Crystal & Space group & Case & Theory & Remark & E_form [eV per atom] & expt. \\
\hline
triclinic ZrTa3Pt2Ge4 & P1, No. 1 & P1 order with 44% unlike pairs & HSE06 & doubtful: it includes the strain energy of another functional's geometry & -0.54 & - \\
trigonal VPt2Se3Te3 & P3m1, No. 156 & - & r2SCAN+D3(BJ) & - & -0.49 & - \\
TiNbRh6Tl4 & Cmmm & - & r2SCAN & - & -0.20 & - \\
orthorhombic Ga4Al3Sb2As5 & Imm2, No. 44 & - & LDA & doubtful: it includes the strain energy of another functional's geometry & -0.31 & - \\
monoclinic ZrSeTe & P2_1/m, No. 11 & - & r2SCAN+D3(BJ) & - & -1.31 & - \\
hematite (Fe2O3) & - & - & TPSS & doubtful: it includes the strain energy of another functional's geometry & -1.09 & formation enthalpy -824.2 kJ/mol (α, 298 K) \\
TiNiSi3 & Cmmm & - & r2SCAN & - & -0.42 & - \\
simple cubic BaBiO3 & - & - & HSE06 & - & -1.74 & - \\
tetragonal Ir8CuAg & P4/m, No. 83 & - & HSE06 & doubtful: it includes the strain energy of another functional's geometry & 0.20 & - \\
rhombohedral CrGaF6 & R-3, No. 148 & - & r2SCAN & doubtful: it includes the strain energy of another functional's geometry & -2.97 & - \\
rhombohedral LiNaPb2Cl6 & R3, No. 146 & - & SevenNet-l3i5 (machine-learned potential) & - & -1.45 & - \\
tetragonal Ba2Pd4Sn3Bi & P-4m2, No. 115 & - & PET-OMat-S (machine-learned potential) & - & -0.69 & - \\